{"compound": "bare Mo(110) versus amorphous TiO2 with 4.1 OH per nm²", "system": "initial uptake of Mo(CO)6 with no inhibitor, precursor at 10 Pa", "method": "transition-state theory on r2SCAN+rVV10 (no better than guessing on published processes)", "remark": "this method missed its lab check on sticking probabilities; first steps on ideal surfaces, not a film's selectivity; one patch of a glass that a learned potential made; this approach missed its lab check on selectivity; uptake on Mo(110) may be too high", "log10[uptake rate on Mo(110) / uptake rate on TiO2] at 150 °C": 11.9, "log10[uptake rate on Mo(110) / uptake rate on TiO2] at 250 °C": 10.5, "log10[uptake rate on Mo(110) / uptake rate on TiO2] at 350 °C": 9.4}